{"formula": "α-AlF₃ (011̄2) surface with one additional AlF₃ unit on it", "case": "reaction AlH2* + F* + SiH4(g) → AlH3* + SiH3F(g) at the added Al atom (originally bonded to 5 F), 1.92 nm² cell", "xc": "r²SCAN+rVV10", "remark": "not checked against measurements; a state may be metastable", "ΔE of ligand uptake [eV]": 1.22}
{"formula": "fluorinated α-Al2O3(0001), with 15.3 F per nm²", "case": "reaction Al(C2H5)2* + F* + Zn(C2H5)2(g) → Al(C2H5)3* + ZnF(C2H5)(g) at a top Al atom (originally bonded to 3 O and 3 F), 1.37 nm² cell", "xc": "HSE06-D3(BJ)//r²SCAN+rVV10", "remark": "not checked against measurements", "ΔE of ligand uptake [eV]": 1.89}
{"formula": "amorphous HfO₂ with 6.7 F/nm²", "case": "reaction Hf* + F* + HI(g) → HfI* + HF(g) at a top Hf atom (originally bonded to 5 F and 1 O), 1.19 nm² cell", "xc": "HSE06-D3(BJ)//r²SCAN+rVV10", "remark": "not checked against measurements; one patch of a glass that a learned potential made; the surface is metastable, as it has a lower form", "ΔE of ligand uptake [eV]": -0.02}
{"formula": "HfF4(100)", "case": "reaction HfI2* + F* + HI(g) → HfI3* + HF(g) at a top Hf atom (originally bonded to 6 F), 1.52 nm² cell", "xc": "HSE06-D3(BJ)//r²SCAN+rVV10", "remark": "not checked against measurements; a state may be metastable", "ΔE of ligand uptake [eV]": 0.73}